Computed values

Crystal	Symmetry	System	Method	Remark	Result
S2 Se3 Te1 V3	Cm, #8	-	r²SCAN+D3(BJ)	doubtful: the gap is so narrow that the bands may be crossed or inverted	theoretical band gap 0.11 eV
Ca1 Cd1 O8 Sn3	Cm, #8	in the unit cell of SrCaSn$_3$O$_8$	GGA-PBEsol	-	lowest optical-branch frequency at the BZ center (negative for an imaginary mode) 93.29 cm⁻¹; one-third of the trace of the high-frequency dielectric tensor 4.184; static refractive index n(0) averaged over directions 2.046
Al2 Ru1	Fddd, #70	at p = 8 GPa	PET-OMAD-S (machine-learned potential)	-	bulk modulus K 199 GPa
MgHgF4	P4/mmm	-	BLYP	-	formation energy -2.82 eV atom⁻¹
HgSnZn2Te4	I-4	-	r²SCAN+rVV10+SOC	-	cell volume per atom 33.4 Å³/atom
S3 Se2 Te1 Zr3	Cm, #8	+0.75% (001) biaxial strain	LDA	doubtful: the gap is so narrow that the bands may be crossed or inverted	theoretical band gap 0.02 eV
Rb2TlSbO4	Imm2	-	LDA	-	effective mass of electrons 0.68 m_0
TiAuAl	P-6m2	-	LDA	-	formation energy -0.51 eV atom⁻¹
ordered In$_{0.25}$Ga$_{0.75}$P$_{0.75}$As$_{0.25}$	R3m, #160	-1.5% (0001) biaxial strain	HSE	-	lattice constant a 3.910 Å; lattice parameter c 39.48 Å; D$_{calc}$ 4.687 g/cm3; mean NN distance 2.401 Å; shortest Ga–X distance (X in the first shell) 2.369 Å; largest Ga–ligand distance in the first coordination shell 2.438 Å
ordered Ge$_{0.75}$Si$_{0.25}$O$_2$	P2/m, #10	-	HSE06+BSE	-	refractive index at λ = 589 nm from the Bethe–Salpeter equation 1.955
La1 O4 Y1	Cm, #8	in the unit cell of LuYO$_4$	HSE06+BSE	doubtful	E$_b$^exc of the direct-exciton ground state 1.554 eV; energy of the lowest optically active exciton 4.325 eV; refractive index at λ = 589 nm from the Bethe–Salpeter equation 2.096
Co1 La1 Sr1	Cmcm, #63	-	MACE-MPA-0 (machine-learned potential)	-	G$_{VRH}$ 5.33 GPa; Young's modulus (Voigt–Reuss–Hill average) 13.82 GPa; VRH Poisson's ratio 0.295; aggregate compressional wave velocity V$_P$ 1.971 km s⁻¹; transverse wave speed c$_T$ in a polycrystalline solid 1.062 km s⁻¹; Debye temperature derived from elastic moduli 109.6 K